Calculated properties

PBE run on Sc3InN4 (space group Pmmm), +3% shear strain between [100] and [010] (remark: doubtful) finished: static dielectric constant ε_0 = 58.7
PBEsol run on Ga3Al3NAs5 (space group Pm), +2.4% uniaxial strain along [001] finished: calculated VBM–CBM gap = 0.00 eV
PBEsol run on Ge2ZnO3 (space group C2/m) finished: V/N = 13.6 A^3/atom
PBEsol run on HgTl₂Te₄ (space group I4̄) finished: formation energy = -0.09 eV/atom